Simulation summary

Pt1 S4 Se4 Sn3 [Pm, #6], Bi substituting for Sn (next to 3 S and 3 Se), sublattice concentration 1/6 by DFT (LDA) -> calculated gap between filled and empty levels 0.000 eV
(001)-oriented Nb2 Sn3 surface [Cmce, #64], d_slab = 10.6 Å by hybrid DFT (HSE06) (remark: doubtful: it includes the strain energy of another functional's geometry) -> surface energy 1.5 J/m²
KRbCoF6 [F-43m] by rSCAN (remark: doubtful: it includes the strain energy of another functional's geometry) -> formation energy -2.5 eV per atom
Ag1 F4 K1 [I4/mcm, #140], Hg substituting for Ag, sublattice concentration 1/4 by HLE17 -> net spin moment of the cell 1.002 μB, largest spin moment on one atom 0.241 μB